Computed values

crystal	space group	method	average volume per atom [Å³/atom]
Cu7La8NbO24	Pm-3m	r²SCAN+U	11.7
Cs2S4Zn3	Ibam	r²SCAN	25.7